Relaxed structures from a DFT study of interstitial Li at the As core of the Lomer edge dislocation in GaAs (F-43m)

They can include metastable forms and reference structures, such as a clean host or a free molecule. Learned potentials proposed many of the starting structures, and made any amorphous part.

The host after the guest has left (280 As and 280 Ga atoms), relaxed in r2SCAN:
560
Lattice="19.9079 -20.1493 -2.0116 19.9108 20.1493 1.9971 0 0 16.0337" pbc="T T T"
Ga 19.981 -17.993 -0.006
As 22.067 -16.558 -0.011
As 18.124 -16.471 -0.013
Ga 24.441 -12.29 -0.012
Ga 20.458 -12.244 -0.012
Ga 16.553 -12.147 -0.009
Ga 12.633 -11.989 -0.006
As 26.51 -10.897 -0.009
As 18.537 -10.757 -0.01
As 22.464 -10.811 -0.01
As 10.615 -10.68 -0.004
As 14.639 -10.684 -0.009
Ga 8.62 -6.68 0.001
Ga 12.598 -6.682 -0.007
Ga 16.505 -6.569 -0.008
Ga 20.374 -6.482 -0.007
Ga 24.374 -6.484 -0.007
Ga 28.421 -6.442 -0.009
Ga 32.589 -6.409 0.018
As 10.613 -5.37 -0.001
As 6.716 -5.23 0.001
As 14.507 -5.23 -0.004
As 18.358 -5.039 -0.005
As 22.315 -5.029 -0.004
As 26.335 -4.987 -0.004
As 34.693 -4.975 -0.002
As 30.484 -4.913 -0.014
Ga 9.393 -1.246 -0.003
Ga 11.825 -1.248 0.002
Ga 5.558 -0.824 -0.001
Ga 15.669 -0.824 -0.001
Ga 1.562 -0.741 -0.001
Ga 19.685 -0.743 -0.003
Ga 23.718 -0.704 -0.004
Ga 37.383 -0.705 -0.012
Ga 27.777 -0.644 -0.007
Ga 33.503 -0.549 0.002
Ga 30.801 -1.616 0.341
As 19.593 -19.387 1.996
Ga 18.322 -15.072 2
Ga 22.278 -15.137 1.995
As 20.352 -13.658 1.995
As 24.359 -13.738 1.995
As 16.48 -13.519 1.996
Ga 18.541 -9.365 1.995
Ga 22.467 -9.368 1.996
Ga 26.5 -9.409 1.997
Ga 30.517 -9.406 1.996
Ga 10.612 -9.339 2.001
Ga 14.633 -9.34 1.995
As 8.603 -8.022 2.005
As 12.625 -8.023 1.998
As 16.582 -7.938 1.997
As 20.474 -7.904 1.997
As 24.465 -7.934 2.003
As 28.49 -7.903 2.014
Ga 10.605 -4.04 2.003
Ga 6.837 -3.87 2.007
Ga 14.381 -3.87 1.998
Ga 18.151 -3.629 2
Ga 22.108 -3.603 2.005
Ga 26.136 -3.564 2.026
Ga 34.88 -3.517 2.006
As 8.786 -2.522 1.999
As 12.434 -2.523 2.01
As 5.122 -2.214 2.003
As 16.103 -2.214 2.005
As 20.031 -2.144 2.004
As 24.016 -2.112 2.008
As 37.04 -2.104 1.996
As 28.101 -2.038 2.049
As 33.004 -1.916 2.007
Ga 8.196 1.908 2.001
Ga 13.03 1.906 2.008
Ga 4.075 2.102 2.002
Ga 17.16 2.096 2.005
Ga 21.175 2.148 2.004
Ga 25.099 2.221 2.005
Ga 35.992 2.264 2.011
Ga 28.797 2.656 2.032
Ga 32.266 2.659 2.024
As 10.617 3.104 2.005
As 6.256 3.465 2.001
As 14.979 3.458 2.01
As 19.083 3.582 2.007
As 23.046 3.652 2
As 26.773 3.922 2
As 34.286 3.931 1.991
As 30.53 4.26 1.996
Ga 8.604 7.715 2.003
Ga 12.628 7.717 2.005
Ga 16.695 7.861 2.006
Ga 20.682 7.899 2.004
Ga 24.587 7.999 2.001
Ga 28.508 8.159 1.997
As 10.614 9.233 2.006
As 14.625 9.259 2.006
As 18.674 9.334 2.005
As 22.602 9.388 2.002
As 26.502 9.465 2
Ga 24.627 13.579 2.001
Ga 16.749 13.674 2.005
Ga 20.757 13.668 2.001
As 18.817 15.123 2.002
As 22.776 15.108 1.999
Ga 30.062 -3.806 2.184
Ga 19.976 -17.992 4.003
As 22.066 -16.557 3.999
As 18.112 -16.479 4.003
Ga 24.446 -12.283 4.002
Ga 20.46 -12.241 4.001
Ga 16.554 -12.146 4
Ga 12.633 -11.988 4.003
As 26.514 -10.888 4.008
As 18.538 -10.756 4
As 22.466 -10.809 4.002
As 10.615 -10.679 4.005
As 14.639 -10.683 4
Ga 8.62 -6.681 4.01
Ga 12.597 -6.683 4.001
Ga 16.503 -6.57 4.001
Ga 20.374 -6.481 4.002
Ga 24.392 -6.466 4.01
Ga 28.518 -6.392 4.024
Ga 32.465 -6.347 3.991
As 10.613 -5.371 4.007
As 6.716 -5.231 4.01
As 14.505 -5.23 4.005
As 18.355 -5.04 4.005
As 22.312 -5.03 4.008
As 26.35 -4.986 4.035
As 34.66 -4.96 4.01
Ga 9.393 -1.246 4.006
Ga 11.823 -1.248 4.011
Ga 5.562 -0.823 4.008
Ga 15.662 -0.823 4.008
Ga 1.567 -0.735 4.009
Ga 19.671 -0.738 4.008
Ga 23.698 -0.692 4.019
Ga 37.37 -0.684 4.004
As 7.755 0.526 4.004
As 13.473 0.522 4.015
As 3.697 0.701 4.006
As 17.538 0.696 4.011
As 21.559 0.754 4.008
As 25.567 0.851 4.001
As 35.529 0.89 3.995
As 29.283 1.287 4.004
As 31.791 1.303 4.006
Ga 10.617 4.638 4.009
Ga 6.417 4.912 4.006
Ga 14.814 4.908 4.012
Ga 18.864 5.007 4.011
Ga 22.83 5.06 4.009
Ga 26.678 5.291 4.007
Ga 34.378 5.296 4
Ga 30.528 5.559 4.001
As 8.587 6.213 4.01
As 12.646 6.213 4.012
As 16.781 6.407 4.013
As 20.796 6.479 4.01
As 24.664 6.625 4.006
As 28.518 6.827 4
As 32.536 6.829 3.996
Ga 14.629 10.753 4.011
Ga 18.665 10.783 4.01
Ga 22.594 10.782 4.007
Ga 26.502 10.81 4.004
As 16.666 12.222 4.013
As 20.659 12.244 4.006
As 24.553 12.209 4.005
As 12.626 12.255 4.026
Ga 22.985 16.519 4.005
Ga 19.034 16.554 4.009
As 21.113 18.009 4.002
Ga 27.714 -0.641 4.115
Ga 33.406 -0.588 4.067
As 30.464 -4.851 4.305
As 19.578 -19.391 6.003
Ga 18.317 -15.077 6.006
Ga 22.276 -15.136 6.004
As 20.349 -13.66 6.005
As 24.359 -13.738 6.005
As 16.479 -13.52 6.004
Ga 18.542 -9.363 6.005
Ga 22.474 -9.362 6.006
Ga 26.517 -9.391 6.016
Ga 30.526 -9.378 6.009
Ga 10.612 -9.339 6.009
Ga 14.633 -9.339 6.004
As 8.603 -8.022 6.014
As 12.625 -8.022 6.007
As 16.583 -7.937 6.006
As 20.477 -7.903 6.007
As 24.471 -7.93 6.011
As 28.501 -7.886 6.036
Ga 10.604 -4.041 6.011
Ga 6.838 -3.87 6.016
Ga 14.377 -3.87 6.007
Ga 18.144 -3.628 6.008
Ga 22.098 -3.593 6.009
Ga 26.199 -3.452 6.014
Ga 34.842 -3.439 5.995
As 8.785 -2.522 6.008
As 12.432 -2.523 6.019
As 5.125 -2.214 6.011
As 16.097 -2.213 6.013
As 20.019 -2.142 6.011
As 23.999 -2.113 6.011
As 37.05 -2.107 5.996
As 28.18 -2.044 6.014
As 32.888 -1.999 5.965
Ga 8.196 1.91 6.01
Ga 13.027 1.908 6.017
Ga 4.075 2.103 6.012
Ga 17.156 2.099 6.015
Ga 21.171 2.152 6.014
Ga 25.097 2.219 6.015
Ga 35.976 2.242 6.011
Ga 28.803 2.644 6.003
Ga 32.257 2.655 6.003
As 10.616 3.107 6.015
As 6.256 3.467 6.01
As 14.975 3.461 6.019
As 19.078 3.585 6.017
As 23.045 3.653 6.013
As 26.778 3.915 6.005
As 34.282 3.924 6
As 30.526 4.261 6.002
Ga 8.608 7.725 6.014
Ga 12.624 7.727 6.015
Ga 16.689 7.867 6.017
Ga 20.679 7.902 6.014
Ga 24.586 8 6.01
Ga 28.507 8.16 6.005
As 10.614 9.245 6.02
As 14.621 9.267 6.02
As 18.672 9.337 6.015
As 22.601 9.389 6.012
As 26.501 9.465 6.008
Ga 24.628 13.578 6.01
Ga 16.718 13.704 6.012
Ga 20.754 13.67 6.01
As 18.815 15.123 6.01
As 22.777 15.107 6.008
As 30.526 -4.792 7.795
Ga 27.735 -0.654 7.942
Ga 33.323 -0.648 7.921
Ga 19.967 -17.996 8.006
As 22.059 -16.561 8.006
As 18.099 -16.489 8.008
Ga 24.447 -12.283 8.01
Ga 20.461 -12.239 8.006
Ga 16.553 -12.145 8.007
Ga 12.631 -11.988 8.009
As 26.515 -10.889 8.015
As 18.537 -10.756 8.008
As 22.467 -10.809 8.008
As 10.614 -10.679 8.014
As 14.638 -10.683 8.009
Ga 8.62 -6.68 8.019
Ga 12.599 -6.682 8.01
Ga 16.506 -6.568 8.009
Ga 20.382 -6.477 8.01
Ga 24.413 -6.453 8.008
Ga 28.581 -6.33 8.033
Ga 32.471 -6.33 8.029
As 10.613 -5.37 8.016
As 6.716 -5.231 8.018
As 14.507 -5.23 8.014
As 18.36 -5.039 8.012
As 22.323 -5.028 8.009
As 26.378 -4.976 7.99
As 34.667 -4.966 7.978
Ga 9.391 -1.246 8.015
Ga 11.822 -1.247 8.02
Ga 5.557 -0.823 8.016
Ga 15.663 -0.822 8.017
Ga 1.555 -0.736 8.016
Ga 19.674 -0.738 8.016
Ga 23.707 -0.691 8.009
Ga 37.345 -0.687 7.995
As 7.752 0.526 8.012
As 13.473 0.522 8.024
As 3.69 0.7 8.014
As 17.539 0.696 8.02
As 21.563 0.754 8.017
As 25.578 0.848 8.02
As 35.48 0.859 8.005
As 29.278 1.294 8
As 31.781 1.3 7.997
Ga 10.617 4.642 8.019
Ga 6.418 4.914 8.016
Ga 14.812 4.911 8.022
Ga 18.862 5.009 8.02
Ga 22.83 5.061 8.017
Ga 26.679 5.288 8.007
Ga 34.375 5.295 8.001
Ga 30.525 5.56 8.003
As 8.588 6.216 8.019
As 12.645 6.217 8.021
As 16.78 6.409 8.022
As 20.796 6.48 8.02
As 24.665 6.623 8.013
As 28.516 6.828 8.009
As 32.534 6.829 8.003
Ga 14.61 10.777 8.02
Ga 18.659 10.79 8.016
Ga 22.592 10.784 8.016
Ga 26.502 10.809 8.014
As 16.66 12.229 8.014
As 20.657 12.245 8.015
As 24.553 12.209 8.014
As 12.622 12.291 8.025
Ga 22.989 16.521 8.012
Ga 19.04 16.561 8.01
As 21.12 18.009 8.008
Ga 30.533 -3.485 9.886
As 19.561 -19.397 10.008
Ga 18.318 -15.075 10.003
Ga 22.274 -15.139 10.009
As 20.349 -13.66 10.008
As 24.356 -13.742 10.01
As 16.478 -13.521 10.011
Ga 18.543 -9.363 10.012
Ga 22.474 -9.362 10.01
Ga 26.516 -9.393 10.019
Ga 30.528 -9.392 10.022
Ga 10.613 -9.338 10.018
Ga 14.634 -9.339 10.012
As 8.604 -8.021 10.023
As 12.626 -8.022 10.015
As 16.584 -7.937 10.014
As 20.479 -7.903 10.013
As 24.474 -7.929 10.008
As 28.508 -7.885 10.009
Ga 10.604 -4.04 10.019
Ga 6.832 -3.869 10.024
Ga 14.383 -3.868 10.015
Ga 18.161 -3.627 10.015
Ga 22.136 -3.595 10.009
Ga 26.238 -3.526 9.986
Ga 34.813 -3.522 9.978
As 8.783 -2.523 10.016
As 12.434 -2.523 10.027
As 5.114 -2.215 10.019
As 16.108 -2.215 10.02
As 20.044 -2.146 10.017
As 24.056 -2.116 10.008
As 36.993 -2.111 9.997
As 28.22 -2.03 9.972
As 32.835 -2.021 9.964
Ga 8.193 1.909 10.018
Ga 13.028 1.908 10.026
Ga 4.069 2.101 10.019
Ga 17.159 2.098 10.023
Ga 21.175 2.149 10.02
Ga 25.1 2.217 10.013
Ga 35.958 2.224 9.997
Ga 28.796 2.653 9.984
Ga 32.261 2.657 9.981
As 10.615 3.106 10.022
As 6.252 3.466 10.017
As 14.977 3.46 10.027
As 19.082 3.584 10.025
As 23.048 3.651 10.024
As 26.773 3.92 10.012
As 34.282 3.925 10.005
As 30.526 4.26 10.005
Ga 8.611 7.728 10.024
Ga 12.625 7.73 10.025
Ga 16.689 7.869 10.024
Ga 20.68 7.902 10.023
Ga 24.587 7.999 10.017
Ga 28.508 8.159 10.013
As 10.617 9.248 10.024
As 14.622 9.269 10.022
As 18.672 9.338 10.021
As 22.602 9.389 10.02
As 26.502 9.464 10.018
Ga 24.628 13.579 10.019
Ga 16.723 13.703 10.013
Ga 20.754 13.672 10.018
As 18.815 15.124 10.011
As 22.777 15.108 10.015
Ga 19.969 -17.999 12.008
As 22.058 -16.563 12.012
As 18.107 -16.484 12.003
Ga 24.442 -12.289 12.015
Ga 20.459 -12.241 12.012
Ga 16.552 -12.146 12.013
Ga 12.632 -11.988 12.019
As 26.512 -10.897 12.015
As 18.537 -10.757 12.015
As 22.466 -10.81 12.013
As 10.615 -10.679 12.022
As 14.638 -10.683 12.016
Ga 8.62 -6.68 12.027
Ga 12.599 -6.681 12.018
Ga 16.508 -6.568 12.017
Ga 20.382 -6.479 12.016
Ga 24.392 -6.474 12.012
Ga 28.478 -6.39 12.009
Ga 32.577 -6.388 12.013
As 10.614 -5.37 12.024
As 6.716 -5.23 12.026
As 14.508 -5.229 12.021
As 18.362 -5.039 12.019
As 22.325 -5.028 12.016
As 26.359 -4.981 12.004
As 34.688 -4.97 12.003
As 30.529 -4.861 11.998
Ga 9.391 -1.245 12.022
Ga 11.824 -1.247 12.027
Ga 5.55 -0.824 12.023
Ga 15.671 -0.824 12.024
Ga 1.542 -0.741 12.021
Ga 19.689 -0.742 12.02
Ga 23.73 -0.703 12.009
Ga 37.325 -0.699 11.999
Ga 27.811 -0.644 11.966
Ga 33.241 -0.641 11.97
As 7.747 0.524 12.02
As 13.477 0.52 12.03
As 3.68 0.697 12.021
As 17.549 0.693 12.026
As 21.582 0.747 12.022
As 25.614 0.825 12.011
As 35.447 0.834 11.995
As 29.283 1.325 12.004
As 31.774 1.33 12.001
Ga 10.618 4.638 12.027
Ga 6.416 4.911 12.023
Ga 14.815 4.909 12.03
Ga 18.866 5.007 12.028
Ga 22.833 5.058 12.026
Ga 26.68 5.291 12.013
Ga 34.372 5.298 12.004
Ga 30.527 5.554 12.01
As 8.588 6.212 12.025
As 12.647 6.213 12.027
As 16.782 6.408 12.029
As 20.799 6.478 12.028
As 24.665 6.624 12.022
As 28.52 6.826 12.018
As 32.531 6.83 12.012
Ga 14.626 10.759 12.031
Ga 18.664 10.787 12.024
Ga 22.595 10.783 12.024
Ga 26.503 10.81 12.022
As 16.666 12.225 12.017
As 20.66 12.244 12.022
As 24.554 12.21 12.022
As 12.635 12.267 12.022
Ga 22.972 16.521 12.018
Ga 19.003 16.557 12.012
As 21.093 18.005 12.015
As 19.59 -19.39 14.019
Ga 18.317 -15.075 14.011
Ga 22.274 -15.141 14.016
As 20.349 -13.661 14.014
As 24.355 -13.743 14.017
As 16.479 -13.52 14.019
Ga 18.541 -9.365 14.019
Ga 22.466 -9.37 14.018
Ga 26.498 -9.411 14.018
Ga 10.613 -9.338 14.026
Ga 14.634 -9.339 14.02
As 8.604 -8.021 14.031
As 12.626 -8.022 14.023
As 16.583 -7.937 14.022
As 20.477 -7.903 14.021
As 24.466 -7.935 14.018
As 28.5 -7.899 14.008
Ga 10.605 -4.04 14.028
Ga 6.833 -3.869 14.032
Ga 14.384 -3.868 14.023
Ga 18.161 -3.628 14.024
Ga 22.131 -3.602 14.022
Ga 26.2 -3.546 14.014
Ga 34.844 -3.537 14.018
Ga 30.474 -3.38 14.007
As 8.783 -2.522 14.024
As 12.435 -2.523 14.034
As 5.114 -2.216 14.028
As 16.109 -2.215 14.029
As 20.045 -2.146 14.026
As 24.05 -2.116 14.022
As 37.003 -2.11 14.015
As 28.181 -2.029 13.999
As 32.885 -1.991 14.032
Ga 8.193 1.907 14.025
Ga 13.032 1.905 14.033
Ga 4.069 2.099 14.025
Ga 17.165 2.095 14.03
Ga 21.183 2.144 14.025
Ga 25.12 2.201 14.016
Ga 35.968 2.243 13.966
Ga 28.793 2.658 14.007
Ga 32.266 2.659 14.006
As 10.617 3.103 14.029
As 6.252 3.463 14.024
As 14.982 3.457 14.034
As 19.089 3.58 14.031
As 23.061 3.641 14.027
As 26.772 3.923 14.022
As 34.284 3.931 14.011
As 30.529 4.258 14.021
Ga 8.608 7.718 14.031
Ga 12.629 7.719 14.033
Ga 16.694 7.862 14.034
Ga 20.682 7.901 14.03
Ga 24.589 7.999 14.026
Ga 28.509 8.16 14.021
As 10.617 9.237 14.031
As 14.626 9.26 14.033
As 18.674 9.335 14.028
As 22.603 9.388 14.028
As 26.503 9.465 14.026
Ga 24.627 13.579 14.027
Ga 16.747 13.682 14.022
Ga 20.756 13.67 14.025
As 18.815 15.123 14.02
As 22.775 15.108 14.023
As 7.752 0.524 16.029
As 13.477 0.52 16.039
As 3.692 0.699 16.03
As 17.548 0.693 16.035
As 21.577 0.749 16.033
As 25.597 0.832 16.034
As 35.571 0.906 16.005
As 29.276 1.336 16.035
As 31.801 1.329 16.03
Ga 10.618 4.634 16.034
Ga 6.415 4.908 16.03
Ga 14.817 4.905 16.037
Ga 18.869 5.004 16.035
Ga 22.835 5.057 16.029
Ga 26.682 5.291 16.03
Ga 34.376 5.297 16.02
Ga 30.527 5.557 16.026
As 8.586 6.207 16.033
As 12.648 6.208 16.035
As 16.785 6.402 16.037
As 20.8 6.477 16.033
As 24.667 6.623 16.03
As 28.52 6.828 16.025
As 32.534 6.828 16.02
Ga 10.618 10.74 16.037
Ga 14.632 10.753 16.036
Ga 18.669 10.78 16.033
Ga 22.595 10.782 16.032
Ga 26.503 10.81 16.03
As 16.669 12.22 16.03
As 20.659 12.244 16.03
As 24.554 12.21 16.03
As 12.627 12.271 16.037
Ga 19.01 16.549 16.027
Ga 22.974 16.52 16.028
As 21.095 18.005 16.026
